Simulation summary

Crystal, Symmetry, Case, Functional, Remark, Result
Co2C (dicobalt carbide), Pnnm, +1.2% isotropic strain within the (001) plane, PET-OMAD-S (machine-learned potential), -, E(ε) − E(0) 3.462 meV atom⁻¹; mean biaxial stress (tension positive) 5.103 GPa
rocksalt lithium hydride, -, -3.6% isotropic strain within the (111) plane, PBE+D2, -, E(ε) − E(0) 9.266 meV atom⁻¹; mean biaxial stress (tension positive) -6.189 GPa
B2PN, -, "isolated sheet, uniaxial ε = +0.8% along the shortest lattice translation", PET-MAD-S 1.6 (machine-learned potential), -, "E(ε) − E(0) 0.880 meV atom⁻¹; in-plane uniaxial stress (+ tensile, − compressive) 1.103 N/m"
FeB-type TiSi, Pnma, "+2.4% uniaxial strain along [001], other dimensions held", MACE-MPA-0 (machine-learned potential), -, E(ε) − E(0) 6.940 meV atom⁻¹; uniaxial normal stress (compression negative) 6.154 GPa
SiC (carborundum), P3m1, "+1.5% biaxial strain in (0001), no Poisson relaxation", DFT-PBEsol, -, E(ε) − E(0) 8.232 meV atom⁻¹; mean biaxial stress (tension positive) 8.557 GPa
TiRu3Al6, Amm2, "+2% biaxial strain in (010), no Poisson relaxation", PET-MAD-S 1.6 (machine-learned potential), -, E(ε) − E(0) 12.33 meV atom⁻¹; mean biaxial stress (tension positive) 6.651 GPa
γ-tin difluoride, P41212, +2% isotropic strain within the (001) plane, PET-OMat-S (machine-learned potential), -, E(ε) − E(0) 1.190 meV atom⁻¹; mean biaxial stress (tension positive) 0.473 GPa
ScCu2InO4, P-3m1, +2% isotropic strain within the (0001) plane, DFT-PBE, -, E(ε) − E(0) 6.431 meV atom⁻¹; mean biaxial stress (tension positive) 3.639 GPa
HfTiSi2O8, I-4m2, +1.2% biaxial strain in the (001) plane, DFT-PBE, doubtful, E(ε) − E(0) 2.806 meV atom⁻¹
Ga5AlN6, Cm, +1.6% isotropic strain within the (001) plane, PET-OMAD-S (machine-learned potential), -, E(ε) − E(0) 5.886 meV atom⁻¹; mean biaxial stress (tension positive) 5.143 GPa
Tl5Te3, I4/mcm, -1% isotropic strain within the (100) plane, PET-OMat-S (machine-learned potential), -, E(ε) − E(0) 0.855 meV atom⁻¹; mean biaxial stress (tension positive) -0.435 GPa
delafossite CuInO2, R-3m, -3% uniaxial strain along [0001], PET-OMat-S+D3(BJ) (machine-learned potential), -, E(ε) − E(0) 9.457 meV atom⁻¹; uniaxial normal stress (compression negative) -7.203 GPa
ordered InP0.5As0.5, P-4m2, uniaxial strain ε = +2% along [100], GFN1-xTB (tight binding), -, E(ε) − E(0) 1.854 meV atom⁻¹; uniaxial normal stress (compression negative) 1.096 GPa
ordered Sn0.125Ge0.875, Pmm2, -1.6% isotropic strain within the (001) plane, DFT-PBE, -, E(ε) − E(0) 5.803 meV atom⁻¹; mean biaxial stress (tension positive) -2.164 GPa
MgO, Fm-3m, +1.2% biaxial strain in the (001) plane, SCAN, -, E(ε) − E(0) 2.755 meV atom⁻¹; mean biaxial stress (tension positive) 3.842 GPa
InNbO4 (indium orthoniobate), Cmmm, +2.4% isotropic strain within the (010) plane, DFT-PBEsol, -, E(ε) − E(0) 22.13 meV atom⁻¹; mean biaxial stress (tension positive) 11.68 GPa
Ga2InN3, P-3m1, uniaxial strain ε = -1% along [11-20], PET-OMat-S+D3(BJ) (machine-learned potential), -, E(ε) − E(0) 1.002 meV atom⁻¹; uniaxial normal stress (compression negative) -3.108 GPa
C15 ZrV2, Fd-3m, -0.5% biaxial strain in the (110) plane, SevenNet-l3i5 (machine-learned potential), -, E(ε) − E(0) 0.046 meV atom⁻¹; mean biaxial stress (tension positive) -0.086 GPa
K2TaNbO6, Pm, "-2.25% biaxial strain in (001), no Poisson relaxation", DFT-r2SCAN, -, E(ε) − E(0) 18.63 meV atom⁻¹; mean biaxial stress (tension positive) -11.27 GPa
polar orthorhombic hafnium(IV) oxide, Pca21, uniaxial strain ε = -1.6% along [010], DFT-PBEsol, -, E(ε) − E(0) 2.835 meV atom⁻¹; uniaxial normal stress (compression negative) -5.122 GPa
LiCuO, I4/mmm, shear strain of +3.38% between the [110] and [001] directions, PET-OMAD-S+D3(BJ) (machine-learned potential), -, E(ε) − E(0) 0.854 meV atom⁻¹; shearing stress (τ) 0.784 GPa
YInF6, P4/mmm, -0.75% biaxial strain in the (110) plane, r²SCAN+SOC, -, E(ε) − E(0) 0.961 meV atom⁻¹; mean biaxial stress (tension positive) -1.058 GPa
MnFe5, P-3m1, -0.75% isotropic strain within the (0001) plane, DFT-PBEsol, doubtful, E(ε) − E(0) 1.884 meV atom⁻¹
TiAs (titanium monoarsenide), P63/mmc, shear strain of +3% between the [1-100] and [11-20] directions, PET-MAD-S 1.6 (machine-learned potential), -, E(ε) − E(0) 3.278 meV atom⁻¹; shearing stress (τ) 2.024 GPa
Ni3Cu4, C2/m, uniaxial strain ε = +0.5% along [010], MEAM (force field), -, E(ε) − E(0) 0.163 meV atom⁻¹; uniaxial normal stress (compression negative) 0.903 GPa
Fe3Co4Pt, Cmmm, "+2.4% uniaxial strain along [001], other dimensions held", MACE-MPA-0 (machine-learned potential), -, E(ε) − E(0) 6.964 meV atom⁻¹; uniaxial normal stress (compression negative) 7.473 GPa
Ce2CdHgO6, R32, +2.4% isotropic strain within the (11-20) plane, DFT-PBEsol, -, E(ε) − E(0) 6.958 meV atom⁻¹; mean biaxial stress (tension positive) 3.227 GPa
RbAgGeF6, P3m1, uniaxial strain ε = +0.8% along [0001], DFT (LDA), doubtful: it relaxed to a cell whose proportions differ from the given one's by over 8%, E(ε) − E(0) 0.083 meV atom⁻¹; uniaxial normal stress (compression negative) 0.229 GPa
ordered Sb2Se0.5Te2.5, -, "isolated sheet, ε_biax = +0.5% in plane", PET-MAD-S 1.6 (machine-learned potential), -, "E(ε) − E(0) 0.356 meV atom⁻¹; average in-plane stress σ_2D (+ tensile, − compressive) 0.364 N/m"
zincblende indium monoarsenide, F-43m, "+1.5% strain along the [111] axis, no transverse cell relaxation", PET-OMat-S (machine-learned potential), -, E(ε) − E(0) 1.939 meV atom⁻¹; uniaxial normal stress (compression negative) 1.390 GPa
NaLaHfSnO6, I-4, "+1.6% strain along the [110] axis, no transverse cell relaxation", PET-OMAD-S (machine-learned potential), -, E(ε) − E(0) 2.364 meV atom⁻¹; uniaxial normal stress (compression negative) 3.405 GPa
ordered Ta0.5Nb0.5C, R-3m, +1.5% isotropic strain within the (0001) plane, PET-MAD-S 1.6 (machine-learned potential), -, E(ε) − E(0) 5.200 meV atom⁻¹; mean biaxial stress (tension positive) 5.084 GPa